Calculated properties

Within r²SCAN ΔSCF, C at the O position complexed with Ta at the Hf position in baddeleyite-type HfO₂ (charge +3, on the O site with 3 Hf at 2.04 to 2.14 Å, atom: C with 2 O at 1.52 Å, 1 Ta at 2.03 Å and 2 Hf at 2.37 to 2.80 Å, part of the defect) (remark: such values missed their lab check) is found to have a core-level C 1s binding-energy shift (relative to interstitial C at charge +4) of -5.73 eV, an initial-state part of the C 1s shift (relative to interstitial C at charge +4) of -4.86 eV and a final-state (screening) part of the C 1s shift (relative to interstitial C at charge +4) of -0.87 eV.